PBEsol gives a Ga substitutional on Ge (Ga_Ge) (site 3 of 4) in a sheet of ordered GeS0.25Se0.75 (site fraction 1/16) (remark: doubtful) a net magnetic moment of the simulation cell (spin only) of 0.500 Bohr magnetons and a maximum local spin moment of 0.109 Bohr magnetons.
HSE06 predicts that a Fe substitutional on Cu (Fe_Cu) in stannite Cu2CdGeSe4 (I-42m) (site fraction 1/8) has a net magnetic moment of the simulation cell (spin only) of 3 Bohr magnetons and a maximum local spin moment of 2.946 Bohr magnetons.
r2SCAN gives neutral interstitial O (O_i) in Rb2FeSe2O6 (R-3m) (44-atom host supercell) a net magnetic moment of the simulation cell (spin only) of 18 Bohr magnetons and a maximum local spin moment of 3.774 Bohr magnetons.
WC predicts that a Mg substitutional on Na (Mg_Na) in NaC (Immm) (site fraction 1/16) (remark: doubtful) has a net magnetic moment of the simulation cell (spin only) of 0.067 Bohr magnetons and a maximum local spin moment of 0.006 Bohr magnetons.